First-principles data

- MnCo2Al4 (I4/mmm): DFT-r2SCAN bulk modulus 129 GPa
- Y3Pd2 (P4/mbm): r2SCAN+rVV10 magnetization M 0.0 Bohr magnetons per atom
- IrTaO4 (I41md): DFT-r2SCAN aa component of the lattice thermal conductivity tensor at 300 K (BTE with r2SCAN force constants) 14.42 W m-1 K-1, κph(300 K) parallel to b from the Peierls–Boltzmann equation at the r²SCAN level 14.42 W m-1 K-1, κL along c at 300 K (r2SCAN-BTE) 12.73 W m-1 K-1, MFP below which phonons contribute 50% of κ_lat at 300 K (r²SCAN, BTE) 85.5 nm, directionally averaged lattice thermal conductivity κl at 300 K for a monoisotopic composition (Peierls–Boltzmann equation, r2SCAN) 13.88 W m-1 K-1, four-phonon contribution to the total scattering rate of heat-carrying phonons at 300 K (BTE, r2SCAN) 4.6 %
- Rb2SnO2 (P212121): r2SCAN+rVV10 magnetization M 0.0 Bohr magnetons per atom
- Hf2ZrGe2(110) surface (P4/mbm): DFT-r2SCAN surface energy per unit area 2.1 J/m2
- ZrSeS2 (P21/m): r2SCAN+rVV10 formation energy from the elements -1.3 eV atom⁻¹
- Mn2Co3Si (Cmmm): r2SCAN+DMFT at 600 K with a fixed double counting daylight transmittance of a 10 nm film of the metal from dynamical mean-field theory 19 %, calculated paramagnetic-state gap in the dynamical mean-field theory calculation of optical properties 0.0 eV, optical spectral weight ratio SW_DMFT/SW_band (0.5 eV cutoff) 40 %, DMFT absorption coefficient at 5000 nm 20.8 per μm, 5000 nm optical reflectivity within DMFT 79 %, DMFT solar absorptance of a flat surface 38.9 %
- CaSO3 (Pnma): r2SCAN, harmonic r2SCAN-calculated lowest optical vibrational frequency at Γ (minus sign for imaginary modes) -16 cm-1, largest vibrational wavenumber at the Brillouin-zone centre (r2SCAN, LO shift omitted) 1007 cm-1, ω_min at cell-doubling q-points (r2SCAN, negative if imaginary) 41 cm-1, wavenumber of the largest imaginary mode at the r²SCAN level (written as negative, 0 if absent) -16 cm-1, highest r2SCAN phonon frequency 1019 cm-1
- Sr2NiNbO6 (I4/m): DFT-r2SCAN avg. imaginary dielectric constant from band-to-band transitions (800–2500 nm) 3.4, average 700–1350 nm optical absorption per particle volume for a small spherical nanoparticle in water 6.4 μm² per μm³, average 400–700 nm optical absorption per particle volume for a small spherical nanoparticle in water 5.8 μm² per μm³
- Cu2AlS3 (Cc), temperature: 300: Boltzmann equation in PET-MAD, on a structure that the potential relaxed and DFT didn't relative weight of the four-phonon channel in the scattering of phonons that carry heat, from MLIP-based Boltzmann transport at 300 K 15.5 %, phonon mean-free-path at a normalised accumulated thermal conductivity of 0.5 at 300 K (Peierls–Boltzmann equation, ML interatomic potential) 199.4 nm, κph(300 K) along a from Boltzmann transport with a machine-learned force field 11.11 W m-1 K-1, lattice thermal conductivity κb at 300 K from BTE calculations with an ML potential 8.41 W m-1 K-1, lattice thermal conductivity κL in the c direction at 300 K from the phonon BTE with a machine learning interatomic potential 10.83 W m-1 K-1
- ZnMnTi2O6 (R3): r2SCAN+U highest magnetic moment on any atom 4.15 Bohr magnetons, magnetisation μ0M 0.00 T, energy gain of the FM state over the most stable alternative spin configuration -2 meV per magnetic atom
- Fe2Pt(116) surface (I41/amd): DFT-r2SCAN work function 4.9 eV